Computed values

Crystal & Space group & Theory & Formation energy [eV/atom] \\
\hline
Nb₂V₄CrMnSiB₄ & P4/mcc, #124 & r2SCAN & -0.7 \\